Computed values

According to r2SCAN+D3(BJ)+SOC, BiSbSSe2 in Pm has an energy of mixing from Sb2SSe2 and Bi2SSe2 in the R3m structure of -0.718 meV/atom.